First-principles data

anatase TiO2(001) hydroxylated to 4.7 terminal OH groups/nm², I atom (in H2ISi; bonded to Si; accepting 2 H bonds from O) of reacted SiH2I2 (split into H2ISi (on O) and I (on Ti)), coverage 0.78 per nm² / r2SCAN+rVV10 (remark: the real surface's full reconstruction is left out; other products may be lower) / I–Si bond length 2.54 Å / shortest d(H···A) of the accepted O–H···A hydrogen bonds 2.63 Å / vertical distance above the highest heavy atom of the adsorbate-free surface 2.4 Å